With DFT (r2SCAN), we obtain for Au3PdCa3 (C2/m, #12) an E_f of -0.79 eV atom⁻¹.
Calculations on Am2NaS3 (Immm, #71) with DFT (r2SCAN) yield an E_f of -2.03 eV atom⁻¹.
With DFT (r2SCAN), we obtain for lisitsynite (KSi2BO6) an E_f of -2.85 eV atom⁻¹.
Calculations on Pt7Y (Fm-3m, #225) with DFT (r2SCAN) yield an E_f of -0.50 eV atom⁻¹.
With DFT (r2SCAN), we obtain for KBa4B3O9 (Ama2, #40) an E_f of -2.92 eV atom⁻¹.
Calculations on Ga6TcGd2 (Fm-3m, #225) with DFT (r2SCAN) yield an E_f of -0.57 eV atom⁻¹.
With DFT (r2SCAN), we obtain for Ga3Ca2Ba2 (C2/m, #12) an E_f of -0.36 eV atom⁻¹.
With r2SCAN+U+rVV10, we obtain for Fe2PoBr8 (C2/m, #12) an E_f of -0.59 eV atom⁻¹.
Calculations on Al2ZnSc2 (P4/mbm, #127) with DFT (r2SCAN) yield an E_f of -0.42 eV atom⁻¹.
Calculations on ZnNi2Sc8 (C2/m, #12) with DFT (r2SCAN) yield an E_f of -0.19 eV atom⁻¹.
With DFT (r2SCAN), we obtain for Ta6Mo5Sn (Immm) an E_f of -0.15 eV atom⁻¹.
With DFT (r2SCAN), we obtain for Pu3CsF9 (Amm2, #38) an E_f of -3.77 eV atom⁻¹.
With r2SCAN+rVV10, we obtain for CdAsCl (P2_1/m, #11) an E_f of -0.70 eV atom⁻¹.
With DFT (r2SCAN), we obtain for LaZnIn3 (I4mm) an E_f of -0.47 eV atom⁻¹.
Calculations on Ta2NaRbO6 (P4/mmm, #123) with DFT (r2SCAN) yield an E_f of -2.85 eV atom⁻¹.
With DFT (r2SCAN), we obtain for Zr2NpNa3N6 (C2/m, #12) an E_f of -1.19 eV atom⁻¹.
Calculations on Au2Ag9Ba3 (Immm, #71) with DFT (r2SCAN) yield an E_f of -0.26 eV atom⁻¹.
Calculations on Ga2AuY (Cmcm, #63) with DFT (r2SCAN) yield an E_f of -0.73 eV atom⁻¹.
With DFT (r2SCAN), we obtain for RbAu2F8 (P-1) an E_f of -1.52 eV atom⁻¹.
With DFT (r2SCAN), we obtain for YTm2Na3O6 (C2/m, #12) an E_f of -3.11 eV atom⁻¹.
Calculations on Pb2SrSe3 (Immm, #71) with r2SCAN+rVV10 yield an E_f of -1.24 eV atom⁻¹.
Calculations on AuNiAs4 (P2_1/c, #14) with DFT (r2SCAN) yield an E_f of -0.13 eV atom⁻¹.
Calculations on Pd2V3Ti3 (Pmm2, #25) with DFT (r2SCAN) yield an E_f of -0.26 eV atom⁻¹.
With r2SCAN+rVV10, we obtain for C19H14Au2Cl2NP (P-1, #2) an E_f of 0.00 eV atom⁻¹.